Computed values

Calculations on Rh/Al(111) (single adatom, B step, triangular microfacet) with transition-state theory on RPBE with r2SCAN+rVV10's prefactor (remark: the same calculation in r2SCAN+rVV10 missed its lab check on barriers; the adatom is metastable, as it's lower once it enters or rearranges the surface) yield a jump rate per path over the step edge to the lower terrace at 25 °C of 36000 s⁻¹, a jump rate per path over the step edge to the lower terrace at 100 °C of 1.4e+06 s⁻¹, a jump rate per path over the step edge to the lower terrace at 250 °C of 9.1e+07 s⁻¹ and a jump rate per path over the step edge to the lower terrace at 400 °C of 9.2e+08 s⁻¹.